Simulation summary

crystal & method & remark & d$_{TS}$(Si-Cl), breaking bond [Å] & magnitude of the TS imaginary frequency with the slab atoms held fixed [cm^-1] & net Bader charge on the adsorbate in the activated complex [e] & zero-point energy contribution to the forward activation barrier [eV] \\
\hline
SiCl$_3$CH$_3$* -> SiCl$_2$CH$_3$* + Cl* on PtSi(011) with Si termination, in the b < a < c setting & rev-vdW-DF2 & - & 2.26 & 125 & -0.15 & -0.02 \\
the reaction SiClOCH(CH3)2* → SiOCH(CH3)2* + Cl* on Si-terminated C49-TiSi2(021) (axes a < c < b) & rev-vdW-DF2 & the surface itself rearranges; the barrier may be too low, as DFT didn't follow the whole path & 2.64 & 51 & -0.55 & -0.01 \\